Simulation summary

compound  symmetry  system  method  remark  frequency of the lowest Γ-point optical mode (negative values denote imaginary frequencies) [cm⁻¹]
NiIrMnCr  #47  -  r2SCAN  not the ground state; doubtful  23.90
HfAlAgSe4  #82  -  PET-OMAD-S (machine-learned potential)  -  30.87
Ir7Y4Si6  #229  -  PET-OMAD-S (machine-learned potential)  -  78.07
CS14  #166  -  r2SCAN+D3(BJ)  -  33.82
As5P  -  2D slab, strained +1.5% along both in-plane axes  PBEsol  -  12.47
Fe11Si  #65  -  SevenNet-0 (machine-learned potential)  -  62.76
C6H14O5  C2  at 3 GPa  rVV10  -  69.76
Zn3CdMg3O7  #160  -  MACE-MPA-0 (machine-learned potential)  -  39.90
Al7Fe2Mn2  #12  -  PET-OMat-S (machine-learned potential)  -  140.3
LiSbS  #11  -  rev-vdW-DF2  -  40.43
PdFe2CoNi  P4mm  -  PET-OMat-S (machine-learned potential)  -  64.20
C12H16Cl2AuN4O8  #2  -  r2SCAN+D3(BJ)  -  31.91
indium germanate  #96  constrained to the Y2Ge2O7 lattice  PBEsol  -  51.54
YbAu2  P6/mmm  -  PET-OMat-S (machine-learned potential)  -  48.47
Ir2Ru4Sc3Hf3  #123  -  SevenNet-l3i5 (machine-learned potential)  -  55.38
PtRu2Lu3  #123  -  MACE-MPA-0 (machine-learned potential)  -  50.18